Calculated properties

interstitial hydrogen in amorphous gallium zinc oxide (Ga:Zn = 1:5) (150-atom cell, configuration 4) was studied in r2SCAN (remark: a learned potential made the glass; not checked against measurements), where its mean energy over all O sites, relative to the most stable form found (charge +1) equals 0.72 eV and its standard deviation of the energy over all O sites (charge +1) equals 0.32 eV.
oxygen vacancy in amorphous In–Zn–O (In:Zn = 2:1) (168-atom cell, configuration 3) was studied in r2SCAN (remark: a learned potential made the glass; not checked against measurements), where its mean energy over all O sites, relative to the most stable form found (charge +2, each only locally relaxed) equals 1.31 eV and its standard deviation of the energy over all O sites (charge +2, each only locally relaxed) equals 0.55 eV.
interstitial hydrogen in amorphous gallium zinc oxide (Ga:Zn = 5:1) (174-atom cell, configuration 5) was studied in r2SCAN (remark: a learned potential made the glass; not checked against measurements), where its mean energy over all O sites, relative to the most stable form found (charge +1) equals 0.77 eV and its standard deviation of the energy over all O sites (charge +1) equals 0.34 eV.
interstitial H in amorphous In-Ga-Zn oxide (In:Ga:Zn = 2:3:1) (174-atom sample no. 1) was studied in r2SCAN (remark: a learned potential made the glass; not checked against measurements), where its mean energy over all O sites, relative to the most stable form found (charge +1) equals 0.87 eV and its standard deviation of the energy over all O sites (charge +1) equals 0.42 eV.
oxygen vacancy in amorphous indium–gallium–zinc oxide (In:Ga:Zn atomic ratio 2:1:3) (162-atom cell, configuration 5) was studied in r2SCAN (remark: a learned potential made the glass; not checked against measurements), where its mean energy over all O sites, relative to the most stable form found (charge +2, each only locally relaxed) equals 1.60 eV and its standard deviation of the energy over all O sites (charge +2, each only locally relaxed) equals 0.63 eV.
interstitial hydrogen in amorphous indium zinc oxide (In:Zn = 1:5) (150-atom cell, configuration 5) was studied in r2SCAN (remark: a learned potential made the glass; not checked against measurements), where its mean energy over all O sites, relative to the most stable form found (charge +1) equals 0.64 eV and its standard deviation of the energy over all O sites (charge +1) equals 0.30 eV.
oxygen vacancy in amorphous In–Ga–O (In:Ga = 1:5) (180-atom cell, configuration 6) was studied in r2SCAN (remark: a learned potential made the glass; not checked against measurements), where its mean energy over all O sites, relative to the most stable form found (charge +2, each only locally relaxed) equals 2.13 eV and its standard deviation of the energy over all O sites (charge +2, each only locally relaxed) equals 0.93 eV.
Within r2SCAN, H_i defect in amorphous In-Ga-Zn oxide, cation ratio In:Ga:Zn = 2:2:1 (168-atom cell, configuration 7) (remark: a learned potential made the glass; not checked against measurements) is found to have a mean energy over all O sites, relative to the most stable form found (charge +1) of 0.81 eV and a standard deviation of the energy over all O sites (charge +1) of 0.36 eV.